Simulation summary

Formula; System; Method; Mean Bader charge on Sc atoms [e]; Mean Bader charge on Hf atoms [e]; Mean Bader charge on O atoms [e]
antipolar Pbca phase of HfO2 with Sc substituted on 6.25% of the cation sites and 1.56% of the O sites vacant for charge compensation; Hf30Sc2O63 SQS supercell, one configuration, matched to the polar phase's (001) plane at -1% biaxial strain, own lowest-energy orientation; r2SCAN+rVV10; 2.11; 2.73; -1.36